At the HSE06 with spin–orbit coupling level, the Si1−xGex (x = 0.875)/ZnxMg1−xS (x = 0.0625) heterojunction on a (110) Ge substrate shows a valence band offset ΔE_v (positive if lower in Zn0.0625Mg0.9375S) of 3.142 eV, a theoretical bandgap of Si0.125Ge0.875 of 0.767 eV and a theoretical bandgap of Zn0.0625Mg0.9375S of 4.373 eV.